formula  space group  system  method  remark  result
Au4InBi  F-43m  -  r2SCAN meta-GGA  -  Au-site Vzz -25.4 ×10²¹ V/m²; asymmetry parameter of the electric field gradient at Au 0.00; unsigned quadrupole coupling constant (QCC) of Au 336 MHz; position of the highest-frequency peak in the gold NQR spectrum 168 MHz
zinc-blende Ge₀.₅Si₀.₅  -  N at an interstitial site  HSE06 hybrid DFT  -  trap level Et − Ev (+1/0) 0.41 eV; trap depth Ec − Et (+1/0) 0.69 eV; trap level Et − Ev (0/-1) 0.62 eV; trap depth Ec − Et (0/-1) 0.48 eV
InCrF₃  C2/m, no. 12  -  r²SCAN with spin–orbit coupling  -  Cr orbital magnetic moment (spin quantization axis along b) -0.011 Bohr magnetons
ZnIrF₆  P3̄1c, no. 163  -  r2SCAN meta-GGA  -  unsigned quadrupole coupling constant (QCC) of Ir 897 MHz; position of the highest-frequency peak in the iridium NQR spectrum 448 MHz
HfV₂  I4₁22, no. 98  -  r²SCAN with spin–orbit coupling  -  anisotropy constant K -0.95 MJ/m³; MCA energy -0.15 meV per magnetic atom
CaCu₂O₄  I4₁/a, no. 88  neutral O vacancy defect, O-rich conditions  r2SCAN meta-GGA  -  defect formation enthalpy ΔHf 2.07 eV
RbNaOsF6  P312  -  r2SCAN meta-GGA  -  Os-site Vzz 40.3 ×10²¹ V/m²; asymmetry parameter of the electric field gradient at Os 0.41; unsigned quadrupole coupling constant (QCC) of Os 839 MHz; position of the highest-frequency peak in the osmium NQR spectrum 431 MHz
Na₃CrTi₂Te₆  C2/m, no. 12  -  r²SCAN+rVV10  -  computed electronic band gap 0.11 eV
MgGaAlTe₃Se  P1, no. 1  -  r²SCAN+rVV10  -  RMS atomic displacement (Se, a axis, 298 K) 0.118 Å; RMS atomic displacement (Se, b axis, 298 K) 0.115 Å; r.m.s. amplitude of thermal vibration of Se along the c-axis at T = 298 K 0.109 Å
SiO₂(amorphous)/HfO₂(largely crystalline) with a layer of 75% P–25% Ti mixed oxide  -  -  r2SCAN meta-GGA  a learned potential made the glass  ΔVT -0.419 V; added thickness 3.597 Å; energy per cation relative to the crystalline oxide -0.525 eV
Sc₃OsO  Cmcm, no. 63  Os-189 Mossbauer data  r2SCAN meta-GGA  -  signed quadrupole coupling constant (QCC) of Os 10.35 mm/s; Os-site Vzz 14.5 ×10²¹ V/m²; asymmetry parameter of the electric field gradient at Os 0.31
MoN–c-BN(001) interface  -  -  r2SCAN meta-GGA  -  interfacial energy σ 1.74 J/m2